[r²SCAN] strontium digallide (No. 191): density of states within about 0.2 eV of the Fermi energy = 0.398 states/eV per atom, average electron speed at the Fermi level = 5.677 10⁵ m/s
[r²SCAN] rock-salt indium(III) nitride: bulk modulus B0 = 188 GPa [experiment: bulk modulus 163 GPa (rock-salt, high-pressure phase, zero-pressure value, energy-dispersive XRD)]
[rev-vdW-DF2] HfTiSi₂ (No. 26) (remark: doubtful): density of states at the Fermi level = 0.256 states/eV per atom
[GGA-PBEsol] Ge₃As₄ (No. 220): min. optical phonon freq. at Γ (imag. as negative) = 39.00 1/cm
[GGA-PBE] PbSi4C5 (R3m), -2.4% biaxial strain in the (0001) plane: min. optical phonon freq. at Γ (imag. as negative) = 73.54 1/cm
[GGA-PBE] GeSiO₄ (No. 5), -3.6% biaxial (001) strain at constant perpendicular cell length: E(ε) − E(0) = 9.749 meV per atom, direction-averaged in-plane stress σip (positive for tension) = -2.854 GPa
[SevenNet-l3i5 (machine-learned potential)] Hg2SeS (P-4m2), -1.2% biaxial strain in the (100) plane (remark: without LO-TO splitting): ω_max(Γ) = 216 1/cm
[GGA-PBEsol] Ta₃Nb₂C₅ (No. 166), under uniaxial strain of +1% in the [11-20] direction: mean transverse normal strain = -0.236 %
[PET-OMAD-S (machine-learned potential)] HfZrTi₂N₄ (No. 160): E_f = -1.9 eV/atom
[GGA-PBEsol] zinc-blende ZnSe (F-43m), +2% biaxial strain in the (001) plane (remark: doubtful): static dielectric constant κ = 11 [experiment: unstrained ZnSe (F-43m): static permittivity 9.2 (300 K)]
[GGA-PBEsol] ScY₂AlO₆ (No. 146) (remark: doubtful): conduction-band effective mass = 1.61 mₑ
[GGA-PBEsol] BaNiSTe (No. 25), at p = 4 GPa: maximum distance from Te to its first-shell neighbors = 2.492 angstrom, volumetric strain = -6.333 %